First-principles data

a-Al2O3 (7.2 OH/nm²), MoCl5 adsorbed on a full inhibitor layer of phenylphosphonic acid (bound by PhPO3H2 + OH* → PC6H6O3* + H2O; 3.6 per nm²), in-plane cell area 1.11 nm² by transition-state theory on optB88-vdW//r2SCAN+rVV10 (remark: not checked against measurements; one patch of a glass that a learned potential made; the slab has a lower form; with estimated vibrations) -> Arrhenius activation energy of molecular desorption (400 °C) 0.89 eV, log10 of the rate constant of molecular desorption in s⁻¹ (250 °C) 7.9, log10 of the rate constant of molecular desorption in s⁻¹ (400 °C) 9.9, log10 of the rate constant of molecular desorption in s⁻¹ (550 °C) 11.1
methyl-functionalized amorphous SiO2 (model of SiOCH) with 2.8 Si-CH3/nm² and 1.4 OH/nm², bis(cyclopentadienyl)nickel adsorbed on a full inhibitor layer of (dimethylamino)trimethylsilane (bound by SiMe3(NMe2) + H* → SiC3H9* + C2H7N; 0.7 per nm²), in-plane cell area 1.45 nm² by transition-state theory on optB88-vdW//r2SCAN+rVV10 (remark: not checked against measurements; one patch of a glass that a learned potential made; the slab may have a lower form; with estimated vibrations) -> Arrhenius activation energy of molecular desorption (250 °C) 0.65 eV, log10 of the rate constant of molecular desorption in s⁻¹ (150 °C) 8.4, log10 of the rate constant of molecular desorption in s⁻¹ (250 °C) 9.9, log10 of the rate constant of molecular desorption in s⁻¹ (350 °C) 10.9
a-Si3N4 slab terminated by NH2 (4.3 nm⁻²) and NH (4.3 nm⁻²), tricarbonyl(trimethylenemethane)ruthenium adsorbed on a full inhibitor layer of octylphosphonic acid (bound by OctPO3H2 + NH2* → PC8H18O3* + NH3; 4.3 per nm²), less one molecule per cell,, in-plane cell area 1.16 nm² by transition-state theory on ωB97M-V//r2SCAN+rVV10 (remark: not checked against measurements; energies may be too low, as the slab itself rearranged; one patch of a glass that a learned potential made; the reference layer relaxed to a lower form; the slab has a lower form; with estimated vibrations) -> Arrhenius activation energy of molecular desorption (250 °C) 0.67 eV, log10 of the rate constant of molecular desorption in s⁻¹ (150 °C) 9.6, log10 of the rate constant of molecular desorption in s⁻¹ (250 °C) 11.1, log10 of the rate constant of molecular desorption in s⁻¹ (350 °C) 12.1
Si(100)-(2×1), with one NH2 and one H on each dimer, and every NH2 on the same side of the row, RuO4 adsorbed, 1.18 nm² cell by transition-state theory on HSE06-D3(BJ)//r2SCAN+rVV10 (remark: not checked against measurements; a lower, reacted state exists; an electron probably moves on adsorption; its electronic state is in doubt) -> Arrhenius activation energy of molecular desorption (250 °C) 0.53 eV, log10 of the rate constant of molecular desorption in s⁻¹ (150 °C) 8.3, log10 of the rate constant of molecular desorption in s⁻¹ (250 °C) 9.5, log10 of the rate constant of molecular desorption in s⁻¹ (350 °C) 10.3, log10 of the rate constant of molecular desorption in s⁻¹ (450 °C) 10.9
W(110) (clean surface), tris(methylcyclopentadienyl)yttrium adsorbed on a full inhibitor layer of (dimethylamino)trimethylsilane (bound by SiMe3(NMe2) → SiC5H14N* + ½ H2; 2.0 per nm²), less one molecule per cell,, in-plane cell area 1.48 nm² by transition-state theory on r2SCAN+rVV10 (remark: not checked against measurements; with estimated vibrations) -> Arrhenius activation energy of molecular desorption (250 °C) 2.79 eV, log10 of the prefactor of molecular desorption in s⁻¹ (250 °C) 19.9, log10 of the rate constant of molecular desorption in s⁻¹ (150 °C) -13.4, log10 of the rate constant of molecular desorption in s⁻¹ (250 °C) -7.0, log10 of the rate constant of molecular desorption in s⁻¹ (350 °C) -2.7
clean TiN (100) facet, MoO2Cl2 adsorbed on a full inhibitor layer of butanoic acid (bound by nPrCOOH → C4H7O2* + ½ H2; 5.6 per nm²), in-plane cell area 1.78 nm² by transition-state theory on optB88-vdW//r2SCAN+rVV10 (remark: not checked against measurements; the adsorbed precursor is ionized, so this holds only at about one per cell; with estimated vibrations) -> Arrhenius activation energy of molecular desorption (400 °C) 0.68 eV, log10 of the rate constant of molecular desorption in s⁻¹ (250 °C) 9.9, log10 of the rate constant of molecular desorption in s⁻¹ (400 °C) 11.4, log10 of the rate constant of molecular desorption in s⁻¹ (550 °C) 12.3
Ru(0001) (clean surface), bis(cyclopentadienyl)cobalt adsorbed on a full inhibitor layer of acetylacetone (enol) (bound by Hacac → C5H7O2* + ½ H2; 2.5 per nm²), less one molecule per cell,, in-plane cell area 1.57 nm² by transition-state theory on r2SCAN+rVV10 (remark: not checked against measurements; with estimated vibrations) -> Arrhenius activation energy of molecular desorption (250 °C) 1.00 eV, log10 of the prefactor of molecular desorption in s⁻¹ (250 °C) 16.5, log10 of the rate constant of molecular desorption in s⁻¹ (150 °C) 4.5, log10 of the rate constant of molecular desorption in s⁻¹ (250 °C) 6.8, log10 of the rate constant of molecular desorption in s⁻¹ (350 °C) 8.4
hydroxylated monoclinic ZrO2(-111), with 4.5 bridging OH per nm², carrying the product of O-H* + Ru(PhEt)(Et-chd) → O-Ru(PhEt)(Et-chd·H)*, H2 adsorbed, in-plane cell area 1.33 nm² by transition-state theory on r2SCAN+rVV10 (remark: not checked against measurements) -> Arrhenius activation energy of molecular desorption (250 °C) 0.16 eV, log10 of the prefactor of molecular desorption in s⁻¹ (250 °C) 13.9, log10 of the rate constant of molecular desorption in s⁻¹ (150 °C) 12.0, log10 of the rate constant of molecular desorption in s⁻¹ (250 °C) 12.3, log10 of the rate constant of molecular desorption in s⁻¹ (350 °C) 12.6, log10 of the rate constant of molecular desorption in s⁻¹ (450 °C) 12.7
amorphous WO3, OH coverage 4.1 nm⁻² (native WOx model), MoCl5 adsorbed on a full inhibitor layer of 3-hexyne (bound by hexyne + H* → C6H11*; 2.7 per nm²), less one molecule per cell,, in-plane cell area 1.46 nm² by transition-state theory on HSE06-D3(BJ)//r2SCAN+rVV10 (remark: not checked against measurements; one patch of a glass that a learned potential made; with estimated vibrations) -> Arrhenius activation energy of molecular desorption (400 °C) 0.90 eV, log10 of the rate constant of molecular desorption in s⁻¹ (250 °C) 9.4, log10 of the rate constant of molecular desorption in s⁻¹ (400 °C) 11.4, log10 of the rate constant of molecular desorption in s⁻¹ (550 °C) 12.6
a-HfO2 (6.7 OH/nm²), tris(cyclopentadienyl)lanthanum adsorbed on a full inhibitor layer of butanethiol (bound by BuSH + OH* → C4H9S* + H2O; 3.3 per nm²), less one molecule per cell,, in-plane cell area 1.19 nm² by transition-state theory on r2SCAN+rVV10 (remark: not checked against measurements; one patch of a glass that a learned potential made; with estimated vibrations) -> Arrhenius activation energy of molecular desorption (250 °C) 1.46 eV, log10 of the prefactor of molecular desorption in s⁻¹ (250 °C) 19.2, log10 of the rate constant of molecular desorption in s⁻¹ (150 °C) 1.8, log10 of the rate constant of molecular desorption in s⁻¹ (250 °C) 5.2, log10 of the rate constant of molecular desorption in s⁻¹ (350 °C) 7.4
Mo(110) (clean surface), (tert-butylimido)tris(dimethylamido)tantalum adsorbed on a full inhibitor layer of aniline (bound by aniline → C6H6N* + ½ H2; 2.6 per nm²), less one molecule per cell,, in-plane cell area 1.54 nm² by transition-state theory on optB88-vdW//r2SCAN+rVV10 (remark: not checked against measurements; its electronic state is in doubt; with estimated vibrations) -> Arrhenius activation energy of molecular desorption (250 °C) 1.13 eV, log10 of the rate constant of molecular desorption in s⁻¹ (150 °C) 6.3, log10 of the rate constant of molecular desorption in s⁻¹ (250 °C) 8.9, log10 of the rate constant of molecular desorption in s⁻¹ (350 °C) 10.7
w-CoO(0001) with a bridging OH density of 5.7 × 10¹⁴ cm⁻² (Co native oxide model), bis(ethylcyclopentadienyl)ruthenium adsorbed on a full inhibitor layer of butylphosphonic acid (bound by BuPO3H2 → PC4H10O3* + H*; 2.8 per nm²), in-plane cell area 1.40 nm² by transition-state theory on HSE06-D3(BJ)//r2SCAN+rVV10 (remark: not checked against measurements; with estimated vibrations) -> Arrhenius activation energy of molecular desorption (250 °C) 0.85 eV, log10 of the rate constant of molecular desorption in s⁻¹ (150 °C) 8.0, log10 of the rate constant of molecular desorption in s⁻¹ (250 °C) 10.0, log10 of the rate constant of molecular desorption in s⁻¹ (350 °C) 11.3
amorphous Ta2O5 (4.7 OH per nm²) after chemisorption of (ethylcyclopentadienyl)(pyrrolyl)ruthenium as O-Ru(EtCp)* at O-H* sites with release of pyrrole, H2 adsorbed, in-plane cell area 1.27 nm² by transition-state theory on ωB97M-V//r2SCAN+rVV10 (remark: not checked against measurements; one patch of a glass that a learned potential made; the slab has a lower form) -> Arrhenius activation energy of molecular desorption (250 °C) 0.35 eV, log10 of the rate constant of molecular desorption in s⁻¹ (150 °C) 11.2, log10 of the rate constant of molecular desorption in s⁻¹ (250 °C) 12.0, log10 of the rate constant of molecular desorption in s⁻¹ (350 °C) 12.5, log10 of the rate constant of molecular desorption in s⁻¹ (450 °C) 12.9
NiSi(010) without adsorbates, in the Pnma convention that takes b as the shortest axis, MoCl5 adsorbed on a full inhibitor layer of butanethiol (bound by BuSH → C4H9S* + H*; 4.4 per nm²), in-plane cell area 1.13 nm² by transition-state theory on rev-vdW-DF2//r2SCAN+rVV10 (remark: not checked against measurements; each molecule is taken to wait as the bound ion; the adsorbed precursor is ionized, so this holds only at about one per cell; the slab has a lower form; with estimated vibrations) -> Arrhenius activation energy of molecular desorption (400 °C) 1.16 eV, log10 of the rate constant of molecular desorption in s⁻¹ (250 °C) 5.6, log10 of the rate constant of molecular desorption in s⁻¹ (400 °C) 8.2, log10 of the rate constant of molecular desorption in s⁻¹ (550 °C) 9.7
bare cubic TaN(100), distorted, MoOCl4 adsorbed, 1.54 nm² cell by transition-state theory on rev-vdW-DF2//r2SCAN+rVV10 (remark: not checked against measurements; a bond of the adsorbed molecule is much longer than in the gas; a structure isn't fully relaxed; its electronic state is in doubt; the ideal slab's distortion is peculiar to this cell) -> Arrhenius activation energy of molecular desorption (250 °C) 6.63 eV, log10 of the rate constant of molecular desorption in s⁻¹ (150 °C) -59.6, log10 of the rate constant of molecular desorption in s⁻¹ (250 °C) -44.5, log10 of the rate constant of molecular desorption in s⁻¹ (350 °C) -34.3, log10 of the rate constant of molecular desorption in s⁻¹ (450 °C) -26.9
bare Pt(111), MoCl5 adsorbed on a full inhibitor layer of pyridine (bound by pyridine → C5H4N* + ½ H2; 4.2 per nm²), less one molecule per cell,, 1.67 nm² cell by transition-state theory on rev-vdW-DF2//r2SCAN+rVV10 (remark: not checked against measurements; the inhibitors move aside, over an unknown barrier; with estimated vibrations) -> Arrhenius activation energy of molecular desorption (400 °C) 1.52 eV, log10 of the rate constant of molecular desorption in s⁻¹ (250 °C) 3.5, log10 of the rate constant of molecular desorption in s⁻¹ (400 °C) 6.8, log10 of the rate constant of molecular desorption in s⁻¹ (550 °C) 8.8
Cu(111) (clean surface), H2O adsorbed on a full inhibitor layer of (dimethylamino)dimethyl(octyl)silane (bound by SiMe2(nOct)(NMe2) → SiC12H28N* + ½ H2; 1.3 per nm²), in-plane cell area 1.48 nm² by transition-state theory on rev-vdW-DF2//r2SCAN+rVV10 (remark: r2SCAN+rVV10 missed its lab check on layers' densities and losses) -> Arrhenius activation energy of molecular desorption (250 °C) 0.19 eV, log10 of the rate constant of molecular desorption in s⁻¹ (150 °C) 12.1, log10 of the rate constant of molecular desorption in s⁻¹ (250 °C) 12.5, log10 of the rate constant of molecular desorption in s⁻¹ (350 °C) 12.8, log10 of the rate constant of molecular desorption in s⁻¹ (450 °C) 13.0
bare TiSi2(001) in the C54 phase, MoO2Cl2 adsorbed on a full inhibitor layer of bis(dimethylamino)dimethylsilane (bound by SiMe2(NMe2)2 → SiC4H12N* + C2H6N*; 1.3 per nm²), less one molecule per cell,, in-plane cell area 1.57 nm² by transition-state theory on rev-vdW-DF2//r2SCAN+rVV10 (remark: not checked against measurements; its electronic state is in doubt; the slab has a lower form; with estimated vibrations) -> Arrhenius activation energy of molecular desorption (400 °C) 4.61 eV, log10 of the rate constant of molecular desorption in s⁻¹ (250 °C) -26.5, log10 of the rate constant of molecular desorption in s⁻¹ (400 °C) -16.6, log10 of the rate constant of molecular desorption in s⁻¹ (550 °C) -10.3
(2×1)-reconstructed Si0.5Ge0.5(100) with each dimer atom capped by one H, RuO4 adsorbed, in-plane cell area 1.22 nm² by transition-state theory on rev-vdW-DF2//r2SCAN+rVV10 (remark: not checked against measurements; a lower, reacted state exists; one random arrangement of the alloy) -> Arrhenius activation energy of molecular desorption (250 °C) 0.30 eV, log10 of the rate constant of molecular desorption in s⁻¹ (150 °C) 11.4, log10 of the rate constant of molecular desorption in s⁻¹ (250 °C) 12.2, log10 of the rate constant of molecular desorption in s⁻¹ (350 °C) 12.6, log10 of the rate constant of molecular desorption in s⁻¹ (450 °C) 12.9
Cu2O(100) with 5.6 bridging OH per nm² (a model of copper's native oxide), carrying the product of O-H* + Ru(EtCp)(NC4H4) → O-Ru(EtCp)* + pyrrole, H2 adsorbed, in-plane cell area 1.43 nm² by transition-state theory on optB88-vdW//r2SCAN+rVV10 (remark: not checked against measurements; the precursor's own reaction is doubtful) -> Arrhenius activation energy of molecular desorption (250 °C) 0.04 eV, log10 of the rate constant of molecular desorption in s⁻¹ (150 °C) 12.7, log10 of the rate constant of molecular desorption in s⁻¹ (250 °C) 12.8, log10 of the rate constant of molecular desorption in s⁻¹ (350 °C) 12.8, log10 of the rate constant of molecular desorption in s⁻¹ (450 °C) 12.9
hydroxyl-covered wurtzite ZnO(0001) (bridging OH coverage 5.6 nm⁻²), tetrakis(dimethylamido)hafnium adsorbed on a full inhibitor layer of (dimethylamino)trimethylsilane (bound by SiMe3(NMe2) + H* → SiC3H9* + C2H7N; 2.8 per nm²), less one molecule per cell,, in-plane cell area 1.44 nm² by transition-state theory on HSE06-D3(BJ)//r2SCAN+rVV10 (remark: not checked against measurements; the polar slab has an unscreened field; with estimated vibrations) -> Arrhenius activation energy of molecular desorption (250 °C) 1.82 eV, log10 of the rate constant of molecular desorption in s⁻¹ (150 °C) 2.9, log10 of the rate constant of molecular desorption in s⁻¹ (250 °C) 7.0, log10 of the rate constant of molecular desorption in s⁻¹ (350 °C) 9.8
a-InGaZnO4 (6.9 OH/nm²), methoxo(methyl)bis(methylcyclopentadienyl)hafnium adsorbed, in-plane cell area 1.16 nm² by transition-state theory on HSE06-D3(BJ)//r2SCAN+rVV10 (remark: not checked against measurements; one patch of a glass that a learned potential made; the slab has a lower form) -> Arrhenius activation energy of molecular desorption (250 °C) 1.51 eV, log10 of the rate constant of molecular desorption in s⁻¹ (150 °C) 4.2, log10 of the rate constant of molecular desorption in s⁻¹ (250 °C) 7.6, log10 of the rate constant of molecular desorption in s⁻¹ (350 °C) 9.9, log10 of the rate constant of molecular desorption in s⁻¹ (450 °C) 11.6
Rh(111) (clean surface), (dimethylamino)trimethylsilane adsorbed, in-plane cell area 0.99 nm² by transition-state theory on optB88-vdW//r2SCAN+rVV10 (remark: not checked against measurements; its electronic state is in doubt; r2SCAN+rVV10's magnetism here may be an artefact) -> Arrhenius activation energy of molecular desorption (250 °C) 1.22 eV, log10 of the rate constant of molecular desorption in s⁻¹ (150 °C) 4.3, log10 of the rate constant of molecular desorption in s⁻¹ (250 °C) 7.1, log10 of the rate constant of molecular desorption in s⁻¹ (350 °C) 9.0, log10 of the rate constant of molecular desorption in s⁻¹ (450 °C) 10.3